{"formula": "hexagonal La2O3", "sg": "P-3m1", "case": "N on O's site, charge 0, spin 1/2, on the O site with 6 La at a mean 2.73 Å, about D3d symmetry, nucleus: La with 6 O at 2.35 to 2.73 Å and 1 N at 2.76 Å, 2.76 Å from the atom with the most spin, mean of 6 alike", "xc": "r²SCAN on HSE06 geometries", "remark": "the isotropic part lacks core polarization", "isotropic part of the ¹³⁹La hyperfine tensor [MHz]": 5.99, "lanthanum-139 axial hyperfine parameter b (with A∥ = a + 2b) [MHz]": 10.4}